Simulation summary

| Crystal | Space group | Functional | Lowest zone-center optical phonon frequency (negative if imaginary) [cm-1] |
|---|---|---|---|
| Fe5NiGa2 | I4/mmm | HSE06 | 95.08 |